First-principles data

1. orthorhombic Cu2ZnSiSe2Te2 [No. 42], uniaxial strain ε = +1% along [001]: PBEsol energy difference ΔE with respect to the unstrained lattice 0.345 meV per atom, σ (uniaxial, tension positive) 0.480 GPa
2. Ba3SrSn2S8 [C2]: HISS calculated smallest valence-to-conduction band gap at the same k-point 4.176 eV
3. orthorhombic Pb2SeTe [No. 25]: r2SCAN (remark: without LO-TO splitting) highest Γ-point phonon frequency 94 1/cm
4. tetragonal Rb2TeO4 [No. 121]: LDA bulk elastic modulus 19 GPa